compound	system	theory	remark	result
an isolated pair of neutral Ga and Pt atoms	lowest electronic state found, the interaction energy over the bare nuclei's repulsion	scalar-relativistic r2SCAN	not checked against measurements	Coulomb screening function at an internuclear distance of 0.8 Å 0.0112; Coulomb screening function at an internuclear distance of 0.9 Å 0.00766
isolated neutral Xe–La atom pair	lowest state found, φ defined by V(r) = (Z_1Z_2e²/4πε_0r)φ(r)	scalar-relativistic r2SCAN	not checked against measurements; r2SCAN's free La atom has a configuration that isn't the lowest in CCSD(T)	Coulomb screening function at an internuclear distance of 3.25 Å 6.18e-06; Coulomb screening function at an internuclear distance of 3.5 Å 2.68e-07; Coulomb screening function at an internuclear distance of 3.75 Å -1.7e-06
isolated neutral Ne–Sc atom pair	lowest state found, φ defined by V(r) = (Z_1Z_2e²/4πε_0r)φ(r)	scalar-relativistic r2SCAN	not checked against measurements	Coulomb screening function at an internuclear distance of 0.125 Å 0.434; Coulomb screening function at an internuclear distance of 0.15 Å 0.380; Coulomb screening function at an internuclear distance of 0.2 Å 0.293; Coulomb screening function at an internuclear distance of 0.25 Å 0.229; Coulomb screening function at an internuclear distance of 0.3 Å 0.184; Coulomb screening function at an internuclear distance of 0.35 Å 0.152
isolated neutral Rh–Re atom pair	lowest state found, φ defined by V(r) = (Z_1Z_2e²/4πε_0r)φ(r)	scalar-relativistic r2SCAN	not checked against measurements	Coulomb screening function at an internuclear distance of 0.4 Å 0.0628; Coulomb screening function at an internuclear distance of 0.45 Å 0.0489; Coulomb screening function at an internuclear distance of 0.5 Å 0.0384; Coulomb screening function at an internuclear distance of 0.6 Å 0.0247; Coulomb screening function at an internuclear distance of 0.7 Å 0.0165; Coulomb screening function at an internuclear distance of 0.8 Å 0.0109
isolated neutral V–Mn atom pair	lowest state found, φ defined by V(r) = (Z_1Z_2e²/4πε_0r)φ(r)	scalar-relativistic r2SCAN	not checked against measurements; r2SCAN's free V atom has a configuration that isn't the lowest in CCSD(T)	Coulomb screening function at an internuclear distance of 0.8 Å 0.0145; Coulomb screening function at an internuclear distance of 0.9 Å 0.00912; Coulomb screening function at an internuclear distance of 1 Å 0.00563; Coulomb screening function at an internuclear distance of 1.1 Å 0.00325; Coulomb screening function at an internuclear distance of 1.2 Å 0.00167; Coulomb screening function at an internuclear distance of 1.3 Å 0.000692
isolated neutral Sr–Tc atom pair	lowest state found, φ defined by V(r) = (Z_1Z_2e²/4πε_0r)φ(r)	scalar-relativistic r2SCAN	not checked against measurements	Coulomb screening function at an internuclear distance of 0.7 Å 0.0239; Coulomb screening function at an internuclear distance of 0.8 Å 0.0169; Coulomb screening function at an internuclear distance of 0.9 Å 0.0118
isolated neutral Li–V atom pair	lowest state found, φ defined by V(r) = (Z_1Z_2e²/4πε_0r)φ(r)	scalar-relativistic r2SCAN	not checked against measurements; r2SCAN's free V atom has a configuration that isn't the lowest in CCSD(T)	Coulomb screening function at an internuclear distance of 1.1 Å 0.0130; Coulomb screening function at an internuclear distance of 1.2 Å 0.00945; Coulomb screening function at an internuclear distance of 1.3 Å 0.00701; Coulomb screening function at an internuclear distance of 1.4 Å 0.00507; Coulomb screening function at an internuclear distance of 1.5 Å 0.00364; Coulomb screening function at an internuclear distance of 1.6 Å 0.00255
an isolated pair of neutral Ti and Hf atoms	lowest electronic state found, the interaction energy over the bare nuclei's repulsion	scalar-relativistic r2SCAN	not checked against measurements	Coulomb screening function at an internuclear distance of 0.7 Å 0.0190; Coulomb screening function at an internuclear distance of 0.8 Å 0.0126; Coulomb screening function at an internuclear distance of 0.9 Å 0.00834
isolated neutral Li–Hg atom pair	lowest state found, φ defined by V(r) = (Z_1Z_2e²/4πε_0r)φ(r)	scalar-relativistic r2SCAN	not checked against measurements	Coulomb screening function at an internuclear distance of 0.125 Å 0.357; Coulomb screening function at an internuclear distance of 0.15 Å 0.304; Coulomb screening function at an internuclear distance of 0.2 Å 0.225; Coulomb screening function at an internuclear distance of 0.25 Å 0.173; Coulomb screening function at an internuclear distance of 0.3 Å 0.137; Coulomb screening function at an internuclear distance of 0.35 Å 0.110
isolated neutral Al–Hg atom pair	lowest state found, φ defined by V(r) = (Z_1Z_2e²/4πε_0r)φ(r)	scalar-relativistic r2SCAN	not checked against measurements	Coulomb screening function at an internuclear distance of 2 Å 0.000203; Coulomb screening function at an internuclear distance of 2.2 Å 3.94e-05; Coulomb screening function at an internuclear distance of 2.4 Å -3.78e-05; Coulomb screening function at an internuclear distance of 2.6 Å -6.78e-05
an isolated pair of neutral Co and Ru atoms	lowest electronic state found, the interaction energy over the bare nuclei's repulsion	scalar-relativistic r2SCAN	not checked against measurements	Coulomb screening function at an internuclear distance of 0.3 Å 0.134; Coulomb screening function at an internuclear distance of 0.35 Å 0.105; Coulomb screening function at an internuclear distance of 0.4 Å 0.0835; Coulomb screening function at an internuclear distance of 0.45 Å 0.0670; Coulomb screening function at an internuclear distance of 0.5 Å 0.0545; Coulomb screening function at an internuclear distance of 0.6 Å 0.0353
isolated neutral Ar–Hg atom pair	lowest state found, φ defined by V(r) = (Z_1Z_2e²/4πε_0r)φ(r)	scalar-relativistic r2SCAN	not checked against measurements	Coulomb screening function at an internuclear distance of 0.3 Å 0.121; Coulomb screening function at an internuclear distance of 0.35 Å 0.0949; Coulomb screening function at an internuclear distance of 0.4 Å 0.0753; Coulomb screening function at an internuclear distance of 0.45 Å 0.0601; Coulomb screening function at an internuclear distance of 0.5 Å 0.0486; Coulomb screening function at an internuclear distance of 0.6 Å 0.0331
isolated neutral He–Y atom pair	lowest state found, φ defined by V(r) = (Z_1Z_2e²/4πε_0r)φ(r)	scalar-relativistic r2SCAN	not checked against measurements	Coulomb screening function at an internuclear distance of 0.7 Å 0.0482; Coulomb screening function at an internuclear distance of 0.8 Å 0.0360; Coulomb screening function at an internuclear distance of 0.9 Å 0.0273; Coulomb screening function at an internuclear distance of 1 Å 0.0207; Coulomb screening function at an internuclear distance of 1.1 Å 0.0156; Coulomb screening function at an internuclear distance of 1.2 Å 0.0116
isolated neutral Y–Ru atom pair	lowest state found, φ defined by V(r) = (Z_1Z_2e²/4πε_0r)φ(r)	scalar-relativistic r2SCAN	not checked against measurements	Coulomb screening function at an internuclear distance of 0.7 Å 0.0238; Coulomb screening function at an internuclear distance of 0.8 Å 0.0165; Coulomb screening function at an internuclear distance of 0.9 Å 0.0111; Coulomb screening function at an internuclear distance of 1 Å 0.00735; Coulomb screening function at an internuclear distance of 1.1 Å 0.00482; Coulomb screening function at an internuclear distance of 1.2 Å 0.00311
isolated neutral He–Cl atom pair	lowest state found, φ defined by V(r) = (Z_1Z_2e²/4πε_0r)φ(r)	scalar-relativistic r2SCAN	not checked against measurements	Coulomb screening function at an internuclear distance of 0.25 Å 0.296; Coulomb screening function at an internuclear distance of 0.3 Å 0.252; Coulomb screening function at an internuclear distance of 0.35 Å 0.214; Coulomb screening function at an internuclear distance of 0.4 Å 0.179; Coulomb screening function at an internuclear distance of 0.45 Å 0.148; Coulomb screening function at an internuclear distance of 0.5 Å 0.122
isolated neutral B–I atom pair	lowest state found, φ defined by V(r) = (Z_1Z_2e²/4πε_0r)φ(r)	scalar-relativistic r2SCAN	not checked against measurements	Coulomb screening function at an internuclear distance of 1.8 Å -0.00122; Coulomb screening function at an internuclear distance of 2 Å -0.00190